Simulation summary

Q: What does PBEsol give for a neutral vacant Ba site (site 1 of 3) in SnAg2Ba5 in Fmmm (32-atom cell)?
A: The mean radial displacement of the defect's first coordination shell (positive outward) is -0.082 angstrom and the displacement d_max of the most displaced host atom is 0.311 angstrom.

Q: What does r²SCAN give for SnV2TaS8 in P2/m?
A: The net spin moment is 0.25 μB/atom.